Computed values

## S$_2$Sc$_3$Se [No. 71], anion: S
DFT-r2SCAN results
hydrolysis reaction energy ΔE for H$_2$S generation: -2.01 eV per H₂O

## MoS$_{10}$Ta$_4$ [No. 8], anion: S
r²SCAN+rVV10 results
hydrolysis reaction energy ΔE for H$_2$S generation: -0.74 eV per H₂O